DFT results

With mBJ, we obtain for ordered CdSe0.25Te0.75 [No. 8] (+2.4% biaxial strain in the (100) plane, other dimensions held) an average electron effective mass of 0.15 m0. In the lab, CdO (monteponite, Fm-3m) shows a bulk modulus of 148 GPa (isothermal). With SevenNet-l3i5 (machine-learned potential), we obtain for cadmium oxide [No. 186] a bulk modulus K of 100 GPa. With DFT-PBE, we obtain for rock salt chromium nitride [No. 225] (-1% uniaxial strain along [111]) (remark: not the ground state) a total magnetic moment per atom of 1.24 Bohr magnetons per atom. With DFT-PBE, we obtain for Ni5Co3B4 [No. 38] (-3% biaxial strain in the (001) plane) a calculated band-gap energy of 0.00 eV. Calculations on GaGeSbTe4 [I-4m2] with DFT (r2SCAN) yield a volume of 29.5 A^3/atom. With PW91, we obtain for AlCuNi [No. 216] (on the lattice of PtCuAl) a density of states within about 0.2 eV of the Fermi energy of 0.535 states/eV per atom, an average electron speed at the Fermi level of 6.522 10⁵ m/s and a largest local magnetic moment (spin contribution) of 0.000 Bohr magnetons. With DFT (LDA), we obtain for double perovskite OsZnBa2O6 (at 3 GPa) a total magnetic moment per atom of 0.16 Bohr magnetons per atom. With r²SCAN+D3(BJ), we obtain for ordered Mg0.5Zn0.5O [No. 156] (P3m1 order with 33% unlike pairs) (remark: doubtful: it includes the strain energy of another functional's geometry) a formation energy of -2.27 eV/atom. Calculations on MgPbS2 [No. 160] with PBEsol+U yield a calculated band-gap energy of 1.20 eV. Calculations on ordered W0.5Mo0.5O3 [No. 11] with DFT (LDA) (remark: doubtful: it includes the strain energy of another functional's geometry) yield a formation energy of -2.42 eV/atom. Calculations on a nanosheet of In2Hg2O5 with DFT-PBE (remark: doubtful: so small a gap may close between the k-points) yield a calculated band-gap energy of 0.02 eV. Calculations on zinc blende ZnS (-2% biaxial strain in the (111) plane) with Stillinger-Weber (force field) yield a minimum optical phonon frequency ω_min at the Γ point (imaginary modes negative) of 476.1 cm-1. With MACE-MPA-0 (machine-learned potential), we obtain for TiNi4SiO8 [No. 216] a longitudinal acoustic velocity (polycrystalline average) of 7.304 km/s, a polycrystalline transverse sound velocity of 3.827 km/s and a ΘD (elastic) of 589.1 K. Calculations on Sn2SrCaO6 [No. 25] with DFT-PBE yield a formation energy of -2.11 eV/atom. With DFT-PBE, we obtain for MnRuZn3Sn2 [Pnma] a volume of 17.1 A^3/atom. With DFT-PBE, we obtain for PdCoFe2 [No. 10] a density of states within about 0.2 eV of the Fermi energy of 0.970 states/eV per atom, an average electron speed at the Fermi level of 2.761 10⁵ m/s, a spin polarisation near the Fermi level of -70.28 % and a largest local magnetic moment (spin contribution) of 2.727 Bohr magnetons.